Computed values

1. gold silver tin antimonide (Au$_{2}$Ag$_{2}$SnSb) (space group R3m): SG4 electronic density of states near the Fermi level (within about 0.2 eV) 0.311 states/eV per atom
2. intermetallic Ba$_{2}$CuAu (space group P6$_{3}$/mmc), -0.75% uniaxial strain along [1-100]: r2SCAN electronic density of states near the Fermi level (within about 0.2 eV) 0.653 states/eV per atom, strain-induced change in total energy 0.285 meV atom⁻¹, uniaxial stress (tension positive) -0.285 GPa
3. TaNb3C4 (space group Pm-3m): SCAN+rVV10 electronic density of states near the Fermi level (within about 0.2 eV) 0.343 states/eV per atom
4. intermetallic W$_{3}$Hg (space group Pm-3n), on the lattice of Ta3Hg: r2SCAN electronic density of states near the Fermi level (within about 0.2 eV) 0.383 states/eV per atom
5. SiGe2 (space group Pnnm): GAM electronic density of states near the Fermi level (within about 0.2 eV) 0.384 states/eV per atom
6. intermetallic BaAuSn (space group P-6m2): LDA electronic density of states near the Fermi level (within about 0.2 eV) 0.455 states/eV per atom, average Fermi velocity 4.918 10⁵ m/s
7. TiNb2MoN4 (space group Pmm2): HSE06 electronic density of states near the Fermi level (within about 0.2 eV) 0.107 states/eV per atom
8. intermetallic IrIn$_{2}$ (space group Fm-3m): AM05+SOC electronic density of states near the Fermi level (within about 0.2 eV) 0.497 states/eV per atom, average Fermi velocity 7.823 10⁵ m/s
9. intermetallic ZnCuGaAl (space group Cmme): HSE12s+SOC electronic density of states near the Fermi level (within about 0.2 eV) 0.253 states/eV per atom
10. ZrAl3-type Pd3In (space group I4/mmm), +1% uniaxial strain along [001]: LDA electronic density of states near the Fermi level (within about 0.2 eV) 0.429 states/eV per atom
11. intermetallic Ca$_{3}$Cd$_{2}$Al (space group P4/mmm), on the lattice of Ca3Mg2Al: optB88-vdW electronic density of states near the Fermi level (within about 0.2 eV) 0.620 states/eV per atom
12. intermetallic NiCu$_{2}$ (space group C2/m): r²SCAN+rVV10 electronic density of states near the Fermi level (within about 0.2 eV) 0.683 states/eV per atom
13. C15b MgCu$_{4}$Sn, +2% biaxial strain in the (001) plane, other dimensions held: r²SCAN+rVV10 electronic density of states near the Fermi level (within about 0.2 eV) 0.147 states/eV per atom, strain-induced change in total energy 9.250 meV atom⁻¹, average in-plane stress (tensile positive) 4.990 GPa
14. gallium phosphide (GaP) (space group P-6m2): rSCAN electronic density of states near the Fermi level (within about 0.2 eV) 0.353 states/eV per atom, average Fermi velocity 11.29 10⁵ m/s, energy relative to zinc blende 632.1 meV atom⁻¹
15. NbRuSi (space group P-6m2), +3% biaxial strain in the (10-10) plane, other dimensions held: HSE06 electronic density of states near the Fermi level (within about 0.2 eV) 0.410 states/eV per atom, average Fermi velocity 6.662 10⁵ m/s, strain-induced change in total energy 40.90 meV atom⁻¹, average in-plane stress (tensile positive) 13.97 GPa
16. ordered Ta$_{0.25}$Nb$_{0.75}$Mo (space group Pmmm), +0.8% uniaxial strain along [010]: PBEsol electronic density of states near the Fermi level (within about 0.2 eV) 0.599 states/eV per atom, strain-induced change in total energy 0.887 meV atom⁻¹, uniaxial stress (tension positive) 1.889 GPa